DFT results

β-Si3N4(0001) with 6.0 Si-H and 6.0 NH per nm², O atom (in HO2; bonded to O, and to Si of the surface) of reacted O2 (turned into HO2 (with H from the slab, on Si)), coverage 0.67 per nm² by r2SCAN ΔSCF on r2SCAN+rVV10 geometries (remark: not checked against measurements; other products may be lower) => initial-state contribution to the O 1s core-level shift relative to O bonded to 2 H in gas-phase H₂O 0.60 eV
(101)-oriented α-cristobalite SiO₂ with a single-silanol surface concentration of 4.9 × 10¹⁴ cm⁻², O atom (in H2IO3Si; bonded to 2 O) of the adsorbed product of the step O-SiH2I* + O3 → O-SiHI(OOOH)* (earlier: SiH2I2 binds at O-H and loses I as HI), coverage 0.61 per nm² by r2SCAN ΔSCF on r2SCAN+rVV10 geometries (remark: not checked against measurements; the product may have lower forms) => initial-state part of the O 1s shift (relative to O bonded to 2 O in gaseous O3) -4.15 eV